DFT results

ωB97M-V/SMD//B3LYP-D4 gives the transition state in the aqueous cleavage of the Ga-O bond of Ga(OH)2(H2O)-OSn(OH)3 (a cluster model of an oxide of In, Ga, Zn or Sn, such as IGZO or ITO) by acid hydrolysis with H3O⁺ (3 further explicit waters, etchant at 1 mol/L, hydrolysis; at this point: Ga-O breaks) a Wiberg bond index of the Ga–O bond to the leaving group of 0.13, an IAO partial charge of the central Ga of 1.41 e and an IAO partial charge of the leaving oxygen atom of -0.87 e.
DD-RSH-CAM predicts that a fluorine substitutional on oxygen in rhombohedral BaTiO3 (remark: a further charge may be stable; this method missed its lab check) has a most positive stable charge of 1 e and a lowest charge state that is stable of 0.00 e.
PBE0-D3(BJ)//ωB97X-D3(BJ) gives the gas-phase dissociation RuBr(CO)4 → RuBr(CO)3 + CO (remark: not checked against measurements) a BDE(0 K) of 1.18 eV.
PBE0-D3(BJ)//ωB97X-D3(BJ) gives the gas-phase reaction MoOF4 + SiF(OSiH3)3 → Mo(OSi(OSiH3)3)F5 (second reactant: a molecular model of a fluoride; surface modeled: silica) (remark: not checked against measurements) a ΔH of reaction at 298 K of 33.0 kJ mol⁻¹.